Calculated properties

Compound; System; Functional; Remark; (+1/-1) charge transition level above the VBM of In0.5Ga0.5As [eV]
As vacancy near the Al2O3/cation-terminated In0.5Ga0.5As(001) interface; 4.9 Å inside In0.5Ga0.5As from interface 1, the cation-terminated top In0.5Ga0.5As (001) surface capped by Al2O3; TASK; "one site in one model; includes a wider rearrangement of the stack; the same calculation in HSE06 missed its lab check"; 0.57